CaNi₆Cu₆ [Immm] by DFT-r2SCAN → Im ε_inter at ħω = 0.5 eV 86, Im ε_inter at ħω = 0.75 eV 54, Im ε_inter at ħω = 1 eV 36, Im ε_inter at ħω = 1.25 eV 30, Im ε_inter at ħω = 1.5 eV 24, Im ε_inter at ħω = 2 eV 17